Computed values

With r²SCAN+rVV10, we obtain for Ta₃Se₂S₄ (P3m1, trigonal) a normalized volume derivative of the magnetic moment, (V/M)(dM/dV) of 0.38 and a bulk modulus of elasticity of 35.3 GPa.
Calculations on Cr₂Ru₅Ir (Amm2, orthorhombic) with r2SCAN yield a normalized volume derivative of the magnetic moment, (V/M)(dM/dV) of 2.91 and a bulk modulus of elasticity of 255 GPa.
With r2SCAN, we obtain for HfZr4TiSi4 (P4/m) a normalized volume derivative of the magnetic moment, (V/M)(dM/dV) of 2.47 and a bulk modulus of elasticity of 140 GPa.
Calculations on Ca₆AlSb₂ (P6̄2m, hexagonal) with r²SCAN+rVV10 yield a normalized volume derivative of the magnetic moment, (V/M)(dM/dV) of -0.08 and a bulk modulus of elasticity of 36.7 GPa.
Calculations on BaFe₂S₃ (Pm, monoclinic) with r2SCAN yield a normalized volume derivative of the magnetic moment, (V/M)(dM/dV) of 0.20 and a bulk modulus of elasticity of 38.2 GPa.
With r²SCAN+rVV10, we obtain for Ba₃GaSb (C2/m, monoclinic) a normalized volume derivative of the magnetic moment, (V/M)(dM/dV) of 0.71 and a bulk modulus of elasticity of 21.1 GPa.
With r2SCAN, we obtain for La₄SiSb (C2/c, monoclinic) a normalized volume derivative of the magnetic moment, (V/M)(dM/dV) of 2.20 and a bulk modulus of elasticity of 39.4 GPa.
Calculations on YNb₂Co₉ (R3̄m, rhombohedral) with r2SCAN yield a normalized volume derivative of the magnetic moment, (V/M)(dM/dV) of 1.11 and a bulk modulus of elasticity of 162 GPa.
Calculations on In6SbO12 (R-3) with r2SCAN yield a normalized volume derivative of the magnetic moment, (V/M)(dM/dV) of 0.21 and a bulk modulus of elasticity of 170 GPa.
Calculations on CaCu5-type GdFe₅ (P6/mmm, hexagonal) with r2SCAN yield a normalized volume derivative of the magnetic moment, (V/M)(dM/dV) of 0.46 and a bulk modulus of elasticity of 112 GPa.
With r²SCAN+U, we obtain for FeIn2AlO6 (R3) a normalized volume derivative of the magnetic moment, (V/M)(dM/dV) of 0.02 and a bulk modulus of elasticity of 183 GPa.
With r2SCAN, we obtain for Cr₂Co₂₁B₆ (Fm3̄m, cubic) a normalized volume derivative of the magnetic moment, (V/M)(dM/dV) of 1.64 and a bulk modulus of elasticity of 214 GPa.